Computed values

Crystal	Symmetry	Functional	Result
Ta-Ni compound Ta3Ni7	P-1	r2SCAN	mean Bader charge (Ta) 1.32 e; mean Bader charge (Ni) -0.56 e
In2VF4	Pbam	r²SCAN+U	mean Bader charge (In) 0.85 e; mean Bader charge (V) 1.62 e; mean Bader charge (F) -0.83 e
CaLaSi2	Pmc21	r2SCAN	mean Bader charge (Ca) 1.32 e; mean Bader charge (La) 1.22 e; mean Bader charge (Si) -1.27 e
Ba3ZrRu2O9 (barium zirconium ruthenium oxide)	P63/mmc	r2SCAN	mean Bader charge (Ba) 1.61 e; mean Bader charge (Zr) 2.59 e; mean Bader charge (Ru) 1.75 e; mean Bader charge (O) -1.21 e